Computed values

* orthorhombic ordered TiNI₀.₅Cl₀.₅ (space group Pmma, No. 51), wavelength: 850, thickness: 1500, diameter: 30, bias: 3, gap: HSE06, bands: hse06: a photodiode's simulation (drift-diffusion, with HSE06's gap and carriers and r2SCAN+rVV10's spectrum) quantum efficiency at a wavelength of 850 nm 96 %, saturation current density J_sat 1997.3 A/cm²
* RbNbS2 (space group P63/mmc), wavelength: 850, thickness: 1500, diameter: 20, bias: 2, gap: HSE06, bands: hse06: a photodiode's simulation (drift-diffusion, with HSE06's gap and carriers and r2SCAN+rVV10's spectrum) quantum efficiency at a wavelength of 850 nm 0.00 %, η × f_3dB 0.00 GHz
* Ti7NbN8SBr7 (space group P4mm), wavelength: 850, thickness: 1500, diameter: 30, bias: 3, gap: HSE06, bands: hse06: a photodiode's simulation (drift-diffusion, with HSE06's gap and carriers and r2SCAN's spectrum) quantum efficiency at a wavelength of 850 nm 93 %, saturation current density J_sat 1483.9 A/cm²
* tetragonal TiNBr (titanium nitride bromide) (space group P4/nmm, No. 129), wavelength: 850, thickness: 1500, diameter: 30, bias: 3, gap: HSE06, bands: hse06: a photodiode's simulation (drift-diffusion, with HSE06's gap and carriers and r2SCAN+rVV10's spectrum) quantum efficiency at a wavelength of 850 nm 92 %, saturation current density J_sat 2807.8 A/cm²